- Al4PAs2Sb (I-42m), Ga substituting for Al, 1 in 16: HSE06 hybrid DFT computed largest energy gap near the Fermi level 1.808 eV, computed energy gap between occupied and unoccupied states 1.808 eV
- Cu3BiO4 (Pm-3n), neutral H interstitial, 32-atom cell, from the pure elements: PET-MAD-S 1.6 (machine-learned potential) defect formation energy 0.4 eV
- BaCaN4 (C2), neutral Ca-on-Ba antisite, 24-atom cell: r2SCAN meta-GGA average DOS within approximately ±0.4 eV of the Fermi level 0.473 states/eV per atom
- CdCu2SiTe4 (Pmn21, #31): SevenNet-l3i5+D3(BJ) (machine-learned potential) arithmetic mean of the Voigt and Reuss shear moduli 17.03 GPa, VRH Young's modulus 46.25 GPa, highest phonon frequency at q = 0 for the cell used in the calculation 348.0 1/cm, Hill-averaged Poisson ratio 0.358, aggregate compressional wave velocity V_P 3.610 km s⁻¹, S-wave velocity of the polycrystalline material 1.697 km s⁻¹
- CuCsBr3 (C2221, #20), silver dopant on a copper site (Ag_Cu), 1 out of 8: GGA-PBEsol substitutional energy 0.1 eV
- SrRbCl3 (Pnma, #62), (001) face, 7.6 Å thick film: HISS EA 1.7 eV
- SnZrSe4, nanosheet: optB86b-vdW WF 6.1 eV
- Al4Ru5Ti (P4/mmm, #123), neutral ruthenium monovacancy (V_Ru) (site 1 of 3), 40-atom simulation cell, with respect to the elemental phases: SOGGA (remark: doubtful: it includes the strain energy of another functional's geometry) defect formation energy 1.5 eV